Crystal	Space group	System	Method	Remark	Result
gaseous ReO	-	name: rhenium monoxide	G0W0@ωB97X-D3(BJ)//ωB97X-D3(BJ)	not checked against measurements; a ground state's spin is unsure; lacks the spin-orbit correction	IE of occupied level 1, numbered from the top with degenerate levels merged 8.0 eV; IE of occupied level 2, numbered from the top with degenerate levels merged 8.6 eV; IE of occupied level 3, numbered from the top with degenerate levels merged 9.5 eV; IE of occupied level 4, numbered from the top with degenerate levels merged 10.5 eV; IE of occupied level 5, numbered from the top with degenerate levels merged 12.9 eV; IE of occupied level 6, numbered from the top with degenerate levels merged 13.6 eV
amorphous Ga-Zn oxide (Ga:Zn = 1:2)	-	O atom (neighbours Ga at 1.84 Å (which has 4 O), Zn at 1.91 Å (3 O), Zn at 1.92 Å (4 O); 3.41 Å from the defect) at an O vacancy (charge +2; the missing O was bonded to 1 Ga and 3 Zn; nearest metals Zn at 2.3 Å, Zn at 2.8 Å, Zn at 3.3 Å, Zn at 3.3 Å and Zn at 3.6 Å)	r²SCAN with half a core hole	such values missed their lab check; a learned potential made the glass; includes a lasting rearrangement of the glass	O K-edge XAS onset shift vs. the same atom in the defect-free structure 0.39 eV; defect-induced shift of the same atom's O K-edge absorption centroid 0.06 eV
ZnCu	No. 221	stretched along [100], otherwise unconstrained	r²SCAN	so low a stress is rough, and there may be a later peak	true tensile stress at 7.5% strain 0.42 GPa
NH2 on the (101) surface of α-cristobalite SiO2 carrying 4.9 OCH3 groups per nm²	-	coverage 0.61 per nm², reacted: split into CH4N (with CH3 from the surface, unbound) and H (on O), 1 N-H bond opened	ωB97M-V//r²SCAN+rVV10	not checked against measurements; other products may be lower	reactive adsorption energy from the gas (negative if exothermic) -1.01 eV